{"formula": "tetragonal SmBi2O4Br", "sg": "P4/mmm", "case": "strontium atom occupying a samarium lattice site", "xc": "the study of a defect (r2SCAN, against HSE06's band edges, with one trapped carrier's self-interaction removed)", "defect formation enthalpy at mid-gap EF under the growth conditions most favourable to the defect [eV]": 0.82}
{"formula": "tetragonal ordered Ge0.5Si0.5S2", "sg": "I-4", "case": "bismuth atom occupying a silicon lattice site", "xc": "the study of a defect (r2SCAN, against HSE06's band edges, with one trapped carrier's self-interaction removed)", "defect formation enthalpy at mid-gap EF under the growth conditions most favourable to the defect [eV]": 1.77}
{"formula": "orthorhombic Ti7Sn3O20", "sg": "Cmmm", "case": "yttrium atom occupying a titanium lattice site", "xc": "the study of a defect (r2SCAN, against HSE06's band edges, with one trapped carrier's self-interaction removed)", "defect formation enthalpy at mid-gap EF under the growth conditions most favourable to the defect [eV]": 1.27}
{"formula": "orthorhombic Hf(CN2)2", "sg": "Pbcn", "case": "gallium atom occupying a hafnium lattice site", "xc": "the study of a defect (r2SCAN, against HSE06's band edges, with one trapped carrier's self-interaction removed)", "defect formation enthalpy at mid-gap EF under the growth conditions most favourable to the defect [eV]": 2.07}
{"formula": "monoclinic YAl7N8", "sg": "Cm", "case": "cobalt atom occupying an aluminum lattice site", "xc": "the study of a defect (r2SCAN, against HSE06's band edges)", "defect formation enthalpy at mid-gap EF under the growth conditions most favourable to the defect [eV]": 1.90}
{"formula": "cubic ordered In0.125Ga0.875As", "sg": "F-43m", "case": "magnesium interstitial", "xc": "the study of a defect (r2SCAN, against HSE06's band edges)", "defect formation enthalpy at mid-gap EF under the growth conditions most favourable to the defect [eV]": 1.65, "interstitial formation energy at mid-gap (elemental reference) [eV]": 0.85}
{"formula": "scheelite-type ScVO4", "sg": "I41/a", "case": "Ni on Sc's site", "xc": "the study of a defect (r2SCAN, against HSE06's band edges)", "defect formation enthalpy at mid-gap EF under the growth conditions most favourable to the defect [eV]": 1.64}
{"formula": "brownmillerite-type Sr2In2O5", "case": "palladium atom occupying an indium lattice site", "xc": "the study of a defect (r2SCAN, against HSE06's band edges)", "defect formation enthalpy at mid-gap EF under the growth conditions most favourable to the defect [eV]": 0.81}